HSE06 on r2SCAN geometries predicts that an In atom (with a share of the trapped electrons; neighbours O at 2.12, 2.19, 2.27, 2.34 and 2.37 Å; nearest metal Ga at 2.76 Å; 2.04 Å from the defect) at an O vacancy (charge 0; the missing O was bonded to 2 In and 1 Ga; nearest metals Ga at 1.1 Å, In at 2.0 Å, In at 3.0 Å, Zn at 3.2 Å and In at 3.6 Å) in a-InGaZnO<sub>4</sub> (cooling rate 270 K/ps) (remark: such values missed their lab check, which had only other elements; a learned potential made the glass; includes a lasting rearrangement of the glass) has a C_Q(¹¹⁵In) of 291 MHz and an asymmetry parameter η of the electric field gradient tensor of 0.42.